Calculated properties

| formula | system | functional | result |
|---|---|---|---|
| NO adsorbed on Ru(0001) | - | rev-vdW-DF2 | shortest bond from adsorbate N to surface Ru 2.04 Å; N-O bond length within the adsorbate 1.23 Å |
| HNEtMe adsorbed on bare RuAl(110) | coverage 1.00 × 10¹⁴ cm⁻², molecular state | r2SCAN+rVV10 | shortest bond from adsorbate N to surface Ru 2.27 Å; largest change in C-N bond length on adsorption 0.030 Å; largest change in C-H bond length on adsorption 0.021 Å |